Calculated properties

Q: What does DFT (r2SCAN) give for Ca2Rh3P3 (Immm)?
A: The unscreened plasma energy of free electrons is 2.78 eV, the least unscreened plasma energy over polarisations is 1.87 eV, the lowest plasmon is 18.02 eV, the plasmonic quality −ε1/ε2 at 633 nm is 0.09, the sunlight absorbed by an opaque piece is 46 % and the daylight through a 10 nm film is 31 %.

Task: estimate the DFT (r2SCAN) result for Ta₂NbRu₃ (P4/mmm).
Answer: unscreened plasma energy of free electrons 4.20 eV, least unscreened plasma energy over polarisations 3.46 eV, lowest plasmon 15.72 eV, sunlight absorbed by an opaque piece 40 %, daylight through a 10 nm film 17 % and width of hyperbolic range 0.00 eV

Task: estimate the DFT (r2SCAN) result for MgNbB₄ (P6/mmm).
Answer: unscreened plasma energy of free electrons 5.50 eV, least unscreened plasma energy over polarisations 4.75 eV, lowest plasmon 21.83 eV, interband onset 0.48 eV, sunlight absorbed by an opaque piece 49 % and daylight through a 10 nm film 31 %

Task: estimate the DFT (r2SCAN) result for Zr₂TaAg (Pmmm).
Answer: unscreened plasma energy of free electrons 4.42 eV, least unscreened plasma energy over polarisations 3.71 eV, lowest plasmon 13.68 eV, plasmonic quality −ε1/ε2 at 633 nm 0.15, sunlight absorbed by an opaque piece 38 % and daylight through a 10 nm film 20 %

Task: estimate the DFT (r2SCAN) result for LaPtGa6 (P4/mmm).
Answer: unscreened plasma energy of free electrons 4.76 eV, least unscreened plasma energy over polarisations 3.72 eV, lowest plasmon 14.11 eV, sunlight absorbed by an opaque piece 38 %, daylight through a 10 nm film 19 % and width of hyperbolic range 0.00 eV

Q: What does DFT (r2SCAN) give for Sc3Ru2In3 (P-62m)?
A: The unscreened plasma energy of free electrons is 3.92 eV, the lowest plasmon is 12.46 eV, the plasmonic quality −ε1/ε2 at 633 nm is 0.37, the sunlight absorbed by an opaque piece is 36 %, the daylight through a 10 nm film is 29 % and the width of hyperbolic range is 0.00 eV.

Q: What does r²SCAN+rVV10 give for Sr₂LaYS₄ (P2/m)?
A: The unscreened plasma energy of free electrons is 4.18 eV, the least unscreened plasma energy over polarisations is 3.66 eV, the lowest plasmon is 2.07 eV, the width of clear window above plasmon is 1.77 eV, the sunlight absorbed by an opaque piece is 53 % and the daylight through a 10 nm film is 85 %.

Task: estimate the DFT (r2SCAN) result for Pd₇SnSi₂ (I4/mmm).
Answer: unscreened plasma energy of free electrons 5.31 eV, least unscreened plasma energy over polarisations 5.19 eV, lowest plasmon 16.52 eV, plasmonic quality −ε1/ε2 at 633 nm 0.23, sunlight absorbed by an opaque piece 38 % and daylight through a 10 nm film 25 %

Task: estimate the DFT (r2SCAN) result for MgCoZn₂ (I4/mmm).
Answer: unscreened plasma energy of free electrons 4.92 eV, least unscreened plasma energy over polarisations 3.76 eV, lowest plasmon 13.89 eV, sunlight absorbed by an opaque piece 41 %, daylight through a 10 nm film 15 % and width of hyperbolic range 0.00 eV

Task: estimate the DFT (r2SCAN) result for Ca₂Ir₄Ga₃Al (P4̄m2).
Answer: unscreened plasma energy of free electrons 3.90 eV, least unscreened plasma energy over polarisations 2.63 eV, lowest plasmon 14.84 eV, plasmonic quality −ε1/ε2 at 633 nm 0.07, sunlight absorbed by an opaque piece 40 % and daylight through a 10 nm film 21 %

Q: What does DFT (r2SCAN) give for La₂YAlO (P4/mmm)?
A: The unscreened plasma energy of free electrons is 3.74 eV, the lowest plasmon is 8.68 eV, the plasmonic quality −ε1/ε2 at 633 nm is 0.44, the sunlight absorbed by an opaque piece is 42 %, the daylight through a 10 nm film is 28 % and the width of hyperbolic range is 0.00 eV.

Q: What does DFT (r2SCAN) give for MgZn₆Ga₈ (R3̄)?
A: The unscreened plasma energy of free electrons is 6.60 eV, the least unscreened plasma energy over polarisations is 6.27 eV, the lowest plasmon is 12.98 eV, the plasmonic quality −ε1/ε2 at 633 nm is 1.4, the sunlight absorbed by an opaque piece is 15 % and the daylight through a 10 nm film is 11 %.

Task: estimate the DFT (r2SCAN) result for Pt2MnAl (P4/mmm).
Answer: unscreened plasma energy of free electrons 4.87 eV, least unscreened plasma energy over polarisations 3.26 eV, lowest plasmon 17.84 eV, plasmonic quality −ε1/ε2 at 633 nm 0.01, sunlight absorbed by an opaque piece 43 % and daylight through a 10 nm film 31 %

Task: estimate the DFT (r2SCAN) result for Sr₂NiPtIn₄ (Amm2).
Answer: unscreened plasma energy of free electrons 3.89 eV, least unscreened plasma energy over polarisations 3.28 eV, lowest plasmon 11.31 eV, plasmonic quality −ε1/ε2 at 633 nm 0.04, sunlight absorbed by an opaque piece 41 % and daylight through a 10 nm film 28 %

Q: What does DFT (r2SCAN) give for Zr₄Cu (I4/m)?
A: The unscreened plasma energy of free electrons is 3.55 eV, the least unscreened plasma energy over polarisations is 3.32 eV, the lowest plasmon is 15.60 eV, the plasmonic quality −ε1/ε2 at 633 nm is 0.19, the sunlight absorbed by an opaque piece is 37 % and the daylight through a 10 nm film is 22 %.

Q: What does r²SCAN+rVV10 give for Ca2In3Bi3 (Pmmm)?
A: The unscreened plasma energy of free electrons is 5.75 eV, the least unscreened plasma energy over polarisations is 4.91 eV, the lowest plasmon is 11.57 eV, the plasmonic quality −ε1/ε2 at 633 nm is 1.0, the sunlight absorbed by an opaque piece is 23 % and the daylight through a 10 nm film is 23 %.

Q: What does DFT (r2SCAN) give for ErCo₃Si₂ (Imma)?
A: The unscreened plasma energy of free electrons is 2.72 eV, the least unscreened plasma energy over polarisations is 1.84 eV, the lowest plasmon is 19.54 eV, the plasmonic quality −ε1/ε2 at 633 nm is 0.03, the sunlight absorbed by an opaque piece is 47 % and the daylight through a 10 nm film is 30 %.

Task: estimate the DFT (r2SCAN) result for LaRu2Ga2B (P4/mmm).
Answer: unscreened plasma energy of free electrons 2.71 eV, lowest plasmon 14.93 eV, sunlight absorbed by an opaque piece 50 %, daylight through a 10 nm film 32 %, width of hyperbolic range 0.00 eV and mean interband ε2 from 800 to 2500 nm 33

Q: What does DFT (r2SCAN) give for LaFe2Ga2C (P4/mmm)?
A: The unscreened plasma energy of free electrons is 2.58 eV, the least unscreened plasma energy over polarisations is 1.93 eV, the lowest plasmon is 14.60 eV, the sunlight absorbed by an opaque piece is 46 %, the daylight through a 10 nm film is 25 % and the width of hyperbolic range is 0.00 eV.

Task: estimate the DFT (r2SCAN) result for CaScSe₂ (P4/nmm).
Answer: unscreened plasma energy of free electrons 3.20 eV, least unscreened plasma energy over polarisations 0.81 eV, lowest plasmon 1.69 eV, width of clear window above plasmon 0.00 eV, sunlight absorbed by an opaque piece 61 % and daylight through a 10 nm film 87 %

Q: What does DFT (r2SCAN) give for Mg3AuZn (Imma)?
A: The unscreened plasma energy of free electrons is 4.83 eV, the least unscreened plasma energy over polarisations is 4.20 eV, the lowest plasmon is 9.67 eV, the plasmonic quality −ε1/ε2 at 633 nm is 0.70, the sunlight absorbed by an opaque piece is 25 % and the daylight through a 10 nm film is 20 %.

Q: What does DFT (r2SCAN) give for FePd₃ (Imm2)?
A: The unscreened plasma energy of free electrons is 5.45 eV, the least unscreened plasma energy over polarisations is 4.79 eV, the lowest plasmon is 7.96 eV, the plasmonic quality −ε1/ε2 at 633 nm is 0.39, the sunlight absorbed by an opaque piece is 33 % and the daylight through a 10 nm film is 19 %.

Task: estimate the DFT (r2SCAN) result for LaSc₃Cu₈ (P3m1).
Answer: unscreened plasma energy of free electrons 3.40 eV, least unscreened plasma energy over polarisations 2.45 eV, lowest plasmon 12.51 eV, plasmonic quality −ε1/ε2 at 633 nm 0.50, sunlight absorbed by an opaque piece 38 % and daylight through a 10 nm film 31 %

Task: estimate the DFT (r2SCAN) result for CaAu8Ga2 (C2/m).
Answer: unscreened plasma energy of free electrons 5.35 eV, least unscreened plasma energy over polarisations 4.88 eV, plasmonic quality −ε1/ε2 at 633 nm 0.82, sunlight absorbed by an opaque piece 27 %, daylight through a 10 nm film 22 % and width of hyperbolic range 0.00 eV

Task: estimate the DFT (r2SCAN) result for HoMn₂ (Fd3̄m).
Answer: unscreened plasma energy of free electrons 1.36 eV, lowest plasmon 14.10 eV, plasmonic quality −ε1/ε2 at 633 nm 0.16, sunlight absorbed by an opaque piece 45 %, daylight through a 10 nm film 31 % and mean interband ε2 from 800 to 2500 nm 35

Task: estimate the DFT (r2SCAN) result for Sc4Pt3Au (R-3m).
Answer: unscreened plasma energy of free electrons 5.49 eV, least unscreened plasma energy over polarisations 5.41 eV, lowest plasmon 11.91 eV, plasmonic quality −ε1/ε2 at 633 nm 1.0, sunlight absorbed by an opaque piece 35 % and daylight through a 10 nm film 59 %

Task: estimate the DFT (r2SCAN) result for CoIrAl₂ (P4/mmm).
Answer: unscreened plasma energy of free electrons 4.30 eV, least unscreened plasma energy over polarisations 3.66 eV, lowest plasmon 22.41 eV, sunlight absorbed by an opaque piece 48 %, daylight through a 10 nm film 33 % and width of hyperbolic range 0.00 eV

Q: What does DFT (r2SCAN) give for La₂Rh₅GaB₂ (P4/mbm)?
A: The unscreened plasma energy of free electrons is 3.98 eV, the least unscreened plasma energy over polarisations is 3.57 eV, the lowest plasmon is 12.99 eV, the sunlight absorbed by an opaque piece is 49 %, the daylight through a 10 nm film is 28 % and the width of hyperbolic range is 0.00 eV.

Q: What does DFT (r2SCAN) give for BaPd6As4 (P-6m2)?
A: The unscreened plasma energy of free electrons is 3.77 eV, the least unscreened plasma energy over polarisations is 3.43 eV, the lowest plasmon is 14.25 eV, the plasmonic quality −ε1/ε2 at 633 nm is 0.38, the sunlight absorbed by an opaque piece is 41 % and the daylight through a 10 nm film is 39 %.

Q: What does DFT (r2SCAN) give for La₂RuIrB₂N₂ (P4̄m2)?
A: The unscreened plasma energy of free electrons is 4.13 eV, the least unscreened plasma energy over polarisations is 2.09 eV, the lowest plasmon is 11.12 eV, the sunlight absorbed by an opaque piece is 48 %, the daylight through a 10 nm film is 39 % and the width of hyperbolic range is 0.23 eV.

Q: What does DFT (r2SCAN) give for Y2MgAl2 (Cmmm)?
A: The unscreened plasma energy of free electrons is 3.78 eV, the least unscreened plasma energy over polarisations is 3.40 eV, the lowest plasmon is 13.27 eV, the plasmonic quality −ε1/ε2 at 633 nm is 0.39, the sunlight absorbed by an opaque piece is 44 % and the daylight through a 10 nm film is 30 %.

Q: What does DFT (r2SCAN) give for BaMn₂Al₉ (P6/mmm)?
A: The unscreened plasma energy of free electrons is 3.51 eV, the least unscreened plasma energy over polarisations is 3.23 eV, the lowest plasmon is 13.46 eV, the sunlight absorbed by an opaque piece is 46 %, the daylight through a 10 nm film is 20 % and the width of hyperbolic range is 0.00 eV.